Task: estimate the PBEsol result for Ni substituting for Bi (site 2 of 2) in BiTaO4 (space group P-1) (25% Ni).
Answer: total spin magnetic moment of the cell 1 μB and highest spin magnetic moment among all atomic sites 0.582 μB

Q: What does HSE06 give for a neutral Pt-on-Ir antisite (next to 10 Ir and 2 Pt) in Ir7Pt (space group Fm-3m) (32-atom cell)?
A: The density of states N(E) averaged over approximately EF ± 0.4 eV is 0.844 states/eV per atom.

Task: estimate the mBEEF result for a CaZnSbH(11-20) slab (space group R3m) (6.4 Å thick film).
Answer: conduction band minimum below the vacuum level 3.35 eV

Q: What does HSE06 give for the (100) surface of MgCd4S3Te2 (space group I-4m2) (6.5 Å film)?
A: The calculated electronic band gap is 2.03 eV.

Q: What does PET-OMAD-S (machine-learned potential) give for an IrIn3(010) slab (space group Cmcm) (9.6 Å thick film)?
A: The surface formation energy is 0.91 J m-2.

Task: estimate the r2SCAN result for Ba4Zn3 (space group R-3m).
Answer: density of states N(E) averaged over approximately EF ± 0.4 eV 1.000 states/eV per atom

Task: estimate the HSE06 result for a BaPdSn(001) slab (space group P213) (7.1 Å thick film).
Answer: density of states N(E) averaged over approximately EF ± 0.2 eV 0.553 states/eV per atom

Q: What does PBEsol give for Na2Te2AsPO10 (space group P1) (remark: doubtful)?
A: The electron band mass is 1.41 m_e.